Computed values

PBE predicts that InGaO3 [R3c] has a formation energy of -1.61 eV/atom. WC gives thiogallate-type CdAl$_2$S$_4$ a formation energy of -1.00 eV/atom. SevenNet-0 (machine-learned potential) predicts that intermetallic Be$_{12}$Mn [I4/mmm, #139] has a formation energy of -0.08 eV/atom. r2SCAN predicts that hafnium niobium nitride (HfNb$_7$N$_8$) [Cmmm, #65] has a formation energy of -1.27 eV/atom. PBEsol gives cobalt palladium silicide (Co$_3$PdSi$_8$) [Pmmm, #47] a formation energy of -0.52 eV/atom. PBE gives ordered Si$_{0.25}$Ge$_{0.75}$ [P3m1, #156] a formation energy of 0.03 eV/atom. PBEsol predicts that Nb4VC2N3 [Cm] has a formation energy of -0.97 eV/atom. rev-vdW-DF2 predicts that α-GeS has a formation energy of -0.39 eV/atom. When it is measured, the formation enthalpy is -69 kJ/mol (298 K). SevenNet-l3i5 (machine-learned potential) gives intermetallic Zn$_3$Ru$_2$ [P4$_1$32, #213] a formation energy of -0.09 eV/atom. LDA gives intermetallic In$_2$CuSn [P$\bar{3}$m1, #164] (remark: doubtful: it includes the strain energy of another functional's geometry) a formation energy of 0.16 eV/atom. SevenNet-0 (machine-learned potential) gives MgPd6Au [P4/mmm] a formation energy of -0.26 eV/atom. WC gives Al4HfZrC5 [R3m] (remark: doubtful: it includes the strain energy of another functional's geometry) a formation energy of -0.44 eV/atom. r2SCAN gives ordered InAs$_{0.5}$Sb$_{0.5}$ [P3m1, #156] a formation energy of -0.28 eV/atom. LDA predicts that silver indium tin antimonide (Ag$_3$In$_5$Sn$_3$Sb) [Amm2, #38] has a formation energy of 0.04 eV/atom. r2SCAN predicts that Ca4Al2Mn2O11 [P4/mmm] (remark: not the ground state; doubtful: it includes the strain energy of another functional's geometry) has a formation energy of -2.85 eV/atom. SevenNet-0 (machine-learned potential) predicts that cadmium zinc oxide (Cd$_3$Zn$_4$O$_7$) [Imm2, #44] has a formation energy of -1.26 eV/atom.